Simulation summary

According to RPBE-D3//r2SCAN+rVV10, PH₃ on (2×2)-reconstructed GaAs(100) with one H per surface As dimer (coverage 0.78 × 10¹⁴ cm⁻², molecular state) (remark: not checked against measurements) has an E_ads (negative for stable adsorption) of -0.27 eV. At the r2SCAN molecular dynamics level, the recoil ejection of TiF from the surface of initially clean TiN(100) surface with F added to a coverage of 2.8 × 10¹⁴ cm⁻² (single trajectory, recoil energy 8.526 eV, whole TiF group kicked along the outward surface normal, 5 Ti–N bonds to the surface, group's Ti atom 1.82 Å below the topmost atom, 0.71 nm² cell, 0 K) shows a mag. moment on the TiF (atomic spheres, 10.35 fs) of 0.00 μB, a mag. moment on the TiF (atomic spheres, 22.29 fs) of 0.71 μB, a mag. moment on the TiF (atomic spheres, 35.94 fs) of 1.24 μB, a mag. moment on the TiF (atomic spheres, 55.16 fs) of 1.66 μB, a mag. moment on the TiF (atomic spheres, 77.61 fs) of 1.82 μB and a mag. moment on the TiF (atomic spheres, 111.3 fs) of 1.92 μB. At the harmonic transition-state theory on optB88-vdW//rev-vdW-DF2 level, the reaction AlI3* → AlI2* + I* on Al-terminated γ-TiAl(110) precovered with 3.7 CH3CH(CH3)O per nm² (periodic surface cell of 1.37 square nanometres) (remark: the same calculation in rev-vdW-DF2 missed its lab check on clean surfaces' barriers; the surface itself rearranges; the layer rearranges into a higher form than its reference, and a lower one may exist; it may split as it lands; the saddle has no imaginary mode on a rigid slab; the search may have missed a lower arrangement of the layer; the barrier may be too low, as DFT didn't follow the whole path; an earlier saddle may be higher; may be too fast, as any rise to the separated fragments isn't counted) shows a log10 k_fwd (s⁻¹) at 200 °C of 9.5, a log10 k_fwd (s⁻¹) at 300 °C of 10.0 and a log10 k_fwd (s⁻¹) at 400 °C of 10.4. According to GGA-PBEsol, diffusion of the Si self-interstitial along the coincidence interface of tetragonal MoSi2(110) with TiN(001) (matched at 6:12 surface cells, rotated by 1.7°, TiN strained by 2.7% and -3.8%) (remark: the same calculation in r2SCAN missed its lab check; an idealized interface) has a migration activation energy Ea,m parallel to [1̄11] of 0.78 eV, an in-plane diffusion barrier ⊥ [1̄11] of 0.78 eV, a migration barrier along the easiest direction, referenced to bulk of 0.37 eV and a migration barrier in the easiest direction minus the bulk's, plus the segregation energy of -3.24 eV. According to rev-vdW-DF2, the band of the symmetric C-H stretch of CH3 bonded to N (2 modes per cell) at the reacting site before the step O-H* + (O)2Hf(NEtMe)2* → (O)3Hf(NEtMe)* + HNEtMe (earlier: Hf(NEtMe)4 binds at O-H and loses NEtMe as HNEtMe, then the grafted group loses NEtMe as HNEtMe to another O-H) on amorphous SiO₂ surface model (OH coverage = 4.1 nm⁻²) (slab model with a cell area of 1.5 nm²) (remark: not checked against measurements; one small patch, and a learned potential made the glass) has an infrared intensity per cell for polarization perpendicular to the surface of 81 km/mol. According to r²SCAN, an In atom (bonded to 5 O; to 6 O without the defect; 2.60 Å from the defect) at an O vacancy holding one H (charge -1; as H on metal; the missing O was bonded to 2 In and 1 Ga; nearest metals Ga at 1.5 Å, In at 2.0 Å, In at 2.6 Å, In at 3.2 Å and Ga at 3.2 Å) in amorphous ternary oxide containing indium and gallium in a mole ratio of 2 to 1 (remark: not checked against measurements; a learned potential made the glass; it may ionize in a larger cell; metals trap two of the electrons, and in HSE06 such forms are almost never as stable as charge +1; without the cell's charged background, about 0.2 eV higher per unit of positive charge; with the core hole its sign may differ) has an initial-state chemical shift of the In 1s binding energy from its mean in the defect-free film of 0.25 eV and a ΔEB(In 1s, initial state) with respect to the same site in the defect-free cell of 0.18 eV. At the PBEsol ΔSCF on r2SCAN+rVV10 geometries level, a Mo atom (in a molecule with no bond to the surface; bonded to 4 N) of intact adsorbed Mo(NtBu)2(NMe2)2 on (0001) surface of β-Si₃N₄ with NH₂ and NH coverages of 6.0 and 6.0 nm⁻² (coverage 0.67 × 10¹⁴ cm⁻²) (remark: not checked against measurements; less sure for a transition metal in a compound) shows a core-level Mo 3d5/2 binding-energy shift (relative to Mo bonded to 4 N in gaseous Mo(NtBu)2(NMe2)2) of -0.52 eV. At the HSE level, a Pd interstitial defect in α-beryllium oxide (each chemical potential set to the energy per atom of the pure element) (remark: a lower state may be missing; a hybrid suits this metal reservoir poorly; not checked against measurements) shows an energy of defect formation with the Fermi level at the gap centre of 10.31 eV, a q minimizing the formation energy E_f(q) at EF = Eg/2 above the VBM of 0.00 e, an E_f(q = +4, EF = E_VBM) of 1.37 eV, an E_f(q = +3, EF = E_VBM) of 2.23 eV, an E_f(q = +2, EF = E_VBM) of 3.72 eV and an E_f(q = +1, EF = E_VBM) of 6.26 eV.